Within r²SCAN, MgRhV (space group I4/mmm, No. 139) is found to have a formation energy of -0.38 eV/atom. CsNiO2 (space group C2/m, No. 12) was studied in r²SCAN+U, where its formation energy equals -1.23 eV/atom. In3La4Sc (space group I4/mmm, No. 139) was studied in r²SCAN, where its formation energy equals -0.45 eV/atom. Within r²SCAN, Al4Ga2Sr3 (space group P-6m2, No. 187) is found to have a formation energy of -0.39 eV/atom. Within r²SCAN+rVV10, Br3CdIn (space group Pnma, No. 62) is found to have a formation energy of -0.93 eV/atom. Cr8Mn (space group I4/mmm, No. 139) was studied in r²SCAN, where its formation energy equals 0.02 eV/atom. Co2PtSc3 (space group P4/mmm, No. 123) was studied in r²SCAN, where its formation energy equals -0.67 eV/atom. Within r²SCAN, IrRhScTi (space group F-43m, No. 216) is found to have a formation energy of -0.96 eV/atom. ordered AgSe0.5S1.5 (space group Cc, No. 9) was studied in r²SCAN, where its formation energy equals -0.01 eV/atom. Within r²SCAN+rVV10, Cs2PbS4Sn2 (space group C2/m, No. 12) is found to have a formation energy of -0.89 eV/atom. Within r²SCAN+U, BiO9Pu2Rb3 (space group C2, No. 5) is found to have a formation energy of -2.29 eV/atom. Ru5Ta4Zr (space group P4/mmm, No. 123) was studied in r²SCAN, where its formation energy equals -0.42 eV/atom. Within r²SCAN, F10HPSr2 (space group P-1, No. 2) is found to have a formation energy of -3.28 eV/atom. Ag9GaSe6 (space group P213) was studied in r²SCAN, where its formation energy equals -0.24 eV/atom. In experiments on Ag9GaSe6 (phase not stated), the formation enthalpy is -0.2676 eV/atom (298 K, EMF). AlIrTi2 (space group F-43m, No. 216) was studied in r²SCAN, where its formation energy equals -0.78 eV/atom. Br4TlV (space group C2/m, No. 12) was studied in r²SCAN+U+rVV10, where its formation energy equals -0.97 eV/atom.